Calculated properties

hexagonal intermetallic CaAu2In [P63/mmc] by v2-sregTM -> density of states within about 0.2 eV of the Fermi energy 0.391 states/eV per atom